Simulation summary

compound	functional	remark	ideal work of separation [J/m^2]
the Σ13 (001) twist grain boundary in fcc Rh	PBEsol	not checked against measurements	4.35
the Σ55 (756)[11-2] symmetric tilt grain boundary in fcc Al	r²SCAN	not checked against measurements	1.46